Simulation summary

ZnAl2P2I2 (C2) by PBE → ΔH_f -0.4 eV per atom
Si3GeSn2 (Imm2), [001] axis strained uniaxially by +0.8% by r2SCAN → maximum distance from Ge to its first-shell neighbors 2.609 angstrom
B1 hafnium mononitride by LDA → single-crystal elastic constant C44 126.5 GPa, Poisson's ratio (Hill) 0.261, longitudinal wave velocity of the polycrystalline aggregate 6.163 km/s, shear sound speed (polycrystalline) 3.505 km/s, θ_D^el 519.8 K; vs measured: C44 150 GPa (rock salt), Poisson's ratio 0.25 (cubic), Debye temperature 421 K (calorimetric)
CsBiF4 (cesium bismuth fluoride) (R-3m) by LDA → ΔH_f -2.9 eV per atom
InAl2P3 (indium aluminum phosphide) (P3m1), external pressure of 8 GPa by HSE06 → calculated energy gap 1.7 eV
LiMo3S6 (lithium molybdenum sulfide) (P-3m1), external pressure of 4.5 GPa by GFN1-xTB (tight binding) → DOS near E_F (about ±0.2 eV) 0.610 states/eV per atom
Al2TeSe, sheet by CHGNet 0.3.0+D3(BJ) (machine-learned potential) (remark: without LO-TO splitting) → highest-frequency Γ mode without LO–TO splitting 403 cm-1
Ga5AlN6 (gallium aluminum nitride) (Cm), (001)-plane biaxial strain: +2.4% by HSE06@PBE → calculated energy gap 2.9 eV
PdAu2InSn intermetallic (P3m1) by PBE (remark: doubtful) → DOS near E_F (about ±0.2 eV) 0.323 states/eV per atom
NaInTe2 (sodium indium telluride) (I4/mcm), external pressure of 2 GPa by GLLB-SC → electron effective mass m* 0.24 m₀
In2GaAlO6 (P-6m2), +3% uniaxial strain along [0001], other dimensions held by HSE06@PBE → calculated lowest direct bandgap 3.212 eV
RhCo2Ni intermetallic (Pmm2) by PBE → lattice parameter a 2.601 angstrom, b lattice parameter 4.143 angstrom, unit cell dimension c 4.432 angstrom, ρ_calc 9.716 g/cm3, nearest-neighbor distance averaged over all atoms 2.524 angstrom